DFT results

Task: estimate the r2SCAN meta-GGA result for W at the Σ9 symmetric tilt boundary with GB plane (221) and tilt axis [1-10] in bcc Mo (solute at its minimum-energy site, area per solute 0.89 nm²).
Answer: r_min(W–Mo) measured from the solute 2.72 Å, Bader charge of the tungsten solute -0.15 e and volume of the Voronoi polyhedron around the W solute 15.7 Å³